First-principles data

According to r²SCAN+rVV10, KF(100) grown on cubic CdSe(100) has a separation work of 0.356 J m⁻², a closest atomic contact across the interface of 2.30 Å and an interface dipole Δ of -1.58 eV.
According to r²SCAN+rVV10, Im-3m W(110) on P42/nmc HfO2(001), fit 3 has a closest atomic contact across the interface of 2.12 Å and an interface dipole Δ of 0.209 eV.
At the r²SCAN+rVV10 level, BeO(0001)A grown on LaRhO3(110) shows a separation work of 2.62 J m⁻², a closest atomic contact across the interface of 1.55 Å and an interface dipole Δ of 0.484 eV.
According to r²SCAN+rVV10 with HSE06 band edges, an InSb(110)/BaSrTi2O6(100) [perovskite (110)] stack has a VBO (InSb − BaSrTi2O6) of 3.24 eV and a CBO (InSb − BaSrTi2O6) of 0.0207 eV.
At the r²SCAN+rVV10 level, cubic ZnS(110) grown on hexagonal GaN(10-10), coincidence cell 2 shows a separation work of 1.60 J m⁻², a closest atomic contact across the interface of 1.99 Å and an interface dipole Δ of 0.252 eV.
At the r²SCAN+rVV10 level, NdMg2(111) grown on hexagonal GaN(0001)A, coincidence cell 2 (remark: this method failed a lab check: work of separation) shows a separation work of 3.60 J m⁻².
According to r²SCAN+rVV10, Mg(0001) grown on MoN(10-11), coincidence cell 2 has a separation work of 2.38 J m⁻², a closest atomic contact across the interface of 2.08 Å and a Φ(Mg) − Φ(MoN) of -0.00611 eV.
At the r2SCAN level, Te in Cu shows a stacking-fault energy γSF of the unalloyed metal of 51.1 mJ/m² and a solute-induced volume change ΔV per solute atom of 13.4 Å³.
At the r²SCAN with HSE06 band edges level, the Ir/InGaAs2(001) interface (remark: this method failed a lab check: a barrier's change between two contacts on one III–V crystal; this method failed a lab check: a barrier's change between two nitrides or other such compounds on Si or Ge) shows an n-type Schottky barrier height of -0.227 eV and a p-type Schottky barrier height of 0.746 eV.
At the r²SCAN+rVV10 level, cubic CuI(110) grown on MgTe2O5(001) shows a separation work of 0.186 J m⁻², a closest atomic contact across the interface of 3.37 Å and an interface dipole Δ of -0.0488 eV.
At the r²SCAN+rVV10 level, BiOI/BiTeCl bilayer shows an interlayer binding energy of 9.80 meV/Å^2 and a d_int of 3.48 Å.
At the r²SCAN+rVV10 level, Fm-3m Pt(110) on Pnma BaCl2(001) (remark: this method failed a lab check: work of separation) shows a separation work of 0.954 J m⁻².
According to r²SCAN+rVV10, SrCl2(111) grown on Mg2Sn(111) has a separation work of 0.543 J m⁻², a closest atomic contact across the interface of 2.50 Å and an interface dipole Δ of -0.432 eV.
According to r²SCAN+rVV10, WB(001) grown on TiN(100) has a separation work of 3.37 J m⁻², a closest atomic contact across the interface of 2.15 Å and a Φ(WB) − Φ(TiN) of 1.90 eV.
According to r²SCAN+rVV10 with HSE06 band edges, an AlInAs2(100) [zincblende (110)]/InP(110) stack has a VBO (AlInAs2 − InP) of 0.256 eV and a CBO (AlInAs2 − InP) of 0.272 eV.
At the HSE06 with r²SCAN's spin-orbit shift level, BiTeBr/SnS2 bilayer shows a calculated Eg(SnS2) of 2.46 eV and a calculated Eg(BiTeBr) of 1.41 eV.
According to r²SCAN+rVV10 with HSE06 band edges, hexagonal BN(0001) contacted by LaMg3(111) (remark: this method failed a lab check: a barrier's change between two metals on one substrate) has an n-type Schottky barrier height of 0.813 eV and a p-type Schottky barrier height of 4.70 eV.
At the r²SCAN+rVV10 level, β-Si3N4 in P63/m (partner: Ag(111)) shows a Wad on Ag(111) (r²SCAN+rVV10) of 1.56 J m⁻², a r2SCAN+rVV10 wetting ratio with Ag(111) of 0.66 and a r2SCAN+rVV10 interfacial energy with Ag(111) of 2.46 J m⁻².
According to r²SCAN+rVV10, cubic C(100) grown on Zr3GeO8(001) has a separation work of 3.06 J m⁻², a closest atomic contact across the interface of 1.39 Å and an interface dipole Δ of 0.866 eV.
At the r²SCAN+rVV10 with HSE06 band edges level, tetragonal GeO2(100) contacted by Zr2InN(0001) (remark: this method failed a lab check: a barrier's change between two metals on one substrate) shows an n-type Schottky barrier height of -0.127 eV and a p-type Schottky barrier height of 3.88 eV.
According to HSE06 with spin–orbit coupling, In0.5Al0.375Ga0.125As/In0.25Ga0.75As0.25Sb0.75 on a (001) InP substrate has a CBO (In0.25Ga0.75As0.25Sb0.75 − In0.5Al0.375Ga0.125As) of 0.135 eV, a VBO (In0.5Al0.375Ga0.125As − In0.25Ga0.75As0.25Sb0.75) of -0.926 eV, a calculated Eg(In0.5Al0.375Ga0.125As) of 1.19 eV and a calculated Eg(In0.25Ga0.75As0.25Sb0.75) of 0.403 eV.
At the HSE06 with spin–orbit coupling level, InGaAs (In content 31.25%)/In0.25Al0.75As0.5625P0.4375 on a (001) In0.25Al0.75As substrate shows a CBO (In0.25Al0.75As0.5625P0.4375 − In0.3125Ga0.6875As) of 0.529 eV, a VBO (In0.3125Ga0.6875As − In0.25Al0.75As0.5625P0.4375) of 0.532 eV, a calculated Eg(In0.3125Ga0.6875As) of 0.801 eV and a calculated Eg(In0.25Al0.75As0.5625P0.4375) of 1.86 eV.
According to r²SCAN+rVV10 with HSE06 band edges, I4/mmm Ca4Bi2O(001) on F-43m BeS(110) has a VBO (Ca4Bi2O − BeS) of 3.22 eV and a CBO (Ca4Bi2O − BeS) of 0.0641 eV.
At the r²SCAN+rVV10 with HSE06 band edges level, a WS2(0001)/Te2O5(001) stack shows a VBO (WS2 − Te2O5) of 2.67 eV and a CBO (WS2 − Te2O5) of 0.840 eV.
At the r²SCAN+rVV10 level, MoO3(100) grown on ZnGa2O4(100) shows a separation work of 0.813 J m⁻², a closest atomic contact across the interface of 1.90 Å and an interface dipole Δ of -0.227 eV.
According to r²SCAN+rVV10, Mg2Ge(110) grown on Li3Sb(110), coincidence cell 2 has a separation work of 1.56 J m⁻², a closest atomic contact across the interface of 2.67 Å and an interface dipole Δ of 0.0108 eV.
According to r²SCAN with HSE06 band edges, Lu5Si3 on SiGe(001) has an n-type Schottky barrier height of 0.217 eV and a p-type Schottky barrier height of 0.817 eV.
According to r²SCAN+rVV10 with HSE06 band edges, LaSF(001) contacted by NbGa3(001) (remark: this method failed a lab check: a barrier's change between two metals on one substrate) has an n-type Schottky barrier height of -0.0526 eV and a p-type Schottky barrier height of 2.41 eV.
According to r²SCAN+rVV10, SrCl2(110) grown on SrCN2(01-12) has a separation work of 0.635 J m⁻², a closest atomic contact across the interface of 2.54 Å and an interface dipole Δ of 0.300 eV.
At the r²SCAN+rVV10 level, C2/c Pd5B2(100) on P42/mnm TiO2(100) shows a closest atomic contact across the interface of 1.35 Å and an interface dipole Δ of -0.646 eV.
At the r2SCAN level, a (131)-oriented surface of V5B6 in Cmmm shows a specific surface energy of 3.21 J m⁻².
At the r²SCAN+rVV10 level, Ni(001) bonded to baddeleyite-structured HfO2(−111) shows a metal–substrate distance of 1.38 Å.